Computed values

Task: estimate the PBEsol result for a neutral vacant Nb site (site 2 of 5) in TiNb12Al3 [Pmmm, orthorhombic] (32-atom host supercell, chemical potentials taken from the elemental phases).
Answer: formation energy E_f 2.3 eV

Task: estimate the r2SCAN result for the Y3Ag2In(101) surface [P4/mmm, tetragonal] (d_slab = 10.3 Å).
Answer: D(E) averaged from about 0.2 eV below to about 0.2 eV above E_F 0.985 states/eV per atom

Q: What does PBEsol give for neutral antisite Y on the Co sublattice in NaYCo4O8 [F-43m, cubic] (supercell size: 28 atoms) (remark: doubtful: a reported test of magnetic order or of stability may not show what is said of it)?
A: The largest host-atom relaxation distance is 1.262 Å.

Q: What does r2SCAN give for substitutional Ni on the Mn site in Mn3Co8Si5 [Pm-3m, cubic] (1-in-6 replacement)?
A: The D(E) averaged from about 0.4 eV below to about 0.4 eV above E_F is 0.237 states/eV per atom, the total spin magnetic moment of the cell is 33 μB and the maximum local spin moment is 3.324 μB.

Task: estimate the vdW-DF-cx result for substitutional Sc on the Hf site in CaY2HfP4 [P2/m, monoclinic] (1-in-4 replacement).
Answer: D(E) averaged from about 0.4 eV below to about 0.4 eV above E_F 0.221 states/eV per atom

Task: estimate the r2SCAN result for the (100) surface of LaNiGa3 [I-4m2] (4.2 Å film).
Answer: work function φ 4.0 eV

Q: What does PET-OMat-S (machine-learned potential) give for the CaPtP(110) surface [Pmc2_1, orthorhombic] (d_slab = 7.7 Å)?
A: The surface energy σ is 1.0 J m-2.

Q: What does HSE06+D3 give for Sn3ZnO4 [Amm2, orthorhombic]?
A: The lattice parameter along the a axis is 3.826 Å, the length of lattice vector b is 7.537 Å, the cell length c is 19.37 Å, the mass density is 5.773 g/cc, the mean nearest-neighbor separation is 2.098 Å and the average interlayer spacing is 4.843 Å.